Calculated properties

harmonic transition-state theory on r2SCAN+rVV10//rev-vdW-DF2 gives transfer of the cyclic CH2CHCHCHCHCH ligand from adsorbed Ru(cyclo[CH2CHCHCHCHCH])(C6H6) to the Ru(0001) surface, giving Ru(C6H6)* and cyclo[CH2CHCHCHCHCH]* (remark: the same calculation in rev-vdW-DF2 missed its lab check on barriers; an adsorbate's ring lies on the surface, and has nearly left its metal; the barrier may be far too high, as the path may not begin at the reactant's lowest pose) a log10 k_fwd (s⁻¹) at 200 °C of 1.7, a log10 k_fwd (s⁻¹) at 300 °C of 4.0 and a log10 k_fwd (s⁻¹) at 400 °C of 5.5.

rev-vdW-DF2 predicts that the Langmuir–Hinshelwood step Ir(CH2CHCH2)3* + O* → Ir(CH2CHCH2)2(CH2CHCH)* + OH* on the (211) surface of Ir precovered with 7.7 O per nm² (simulation cell of 1.82 nm² in the surface plane) (remark: this method missed its lab check on clean surfaces' barriers; a lower path, on which other bonds change too, may exist) has a transition-state energy relative to the separately adsorbed reactants of 1.11 eV.

HSEsol gives the yttrium-tin pair (Y_Hf–Sn_Hf) in monoclinic HfO2 (most stable configuration of each charge state) (remark: the supercell may bias an open shell's anisotropy; not checked against measurements) a minimum principal component of the elastic dipole tensor for q = 0 (positive = expansive) of 6.2 eV, an intermediate principal elastic dipole component, charge 0 (sign convention: positive = expansive) of 11.7 eV and a P_1 in the 0 charge state (elastic dipole principal values ordered P_1 ≥ P_2 ≥ P_3, positive for dilatation of the crystal) of 16.1 eV.

r2SCAN on r2SCAN+rVV10 geometries gives a C atom (bonded to 3 H and N; C-N 1.45 Å; one of 4 alike) of intact adsorbed Sn(NMe2)4 on clean C54-TiSi2(001) slab (θ = 0.64 nm⁻²) (remark: the thin slab distorts; the surface is metastable, as it has a lower form; partly dissociated, with a bond stretched by over 18%; at best metastable, as a reacted form is lower; the hole is probably overscreened in this small cell; a charge-transfer final state, so the main line may lie higher) a final-state Bader charge of C, including the core-hole charge of -0.72 e and a Bader electrons gained by the adsorbate upon core-hole creation (overestimates the charge transfer) of 0.56.